Q: What does r2SCAN+rVV10 give for the etch step *Zn + *OH + HF(g) → *Zn-F + H2O(g) (HF turning OH into H2O) on hydroxylated wurtzite ZnO(0001), with 5.6 bridging OH per nm² (1.08 nm² cell) (remark: the polar slab has an unscreened field)?
A: The product-state length of the new Zn-F bond is 2.10 Å.

Task: estimate the r2SCAN+rVV10 result for the etch step *ZnF + HF(g) → *ZnF-F + H (on 1 O) (HF splitting its H-F bond; once the site has reacted with 1 HF) on amorphous-phase InGaZnO<sub>4</sub> with a clean, unfunctionalized surface (at a site with one Zn that starts bonded to F at 1.96, O at 1.96, O at 1.98 and O at 2.04 Å, 1.16 nm² cell) (remark: one patch of a glass that a learned potential made; the reference surface relaxed to a lower form).
Answer: final-state length of the newly formed Zn–F bond 1.91 Å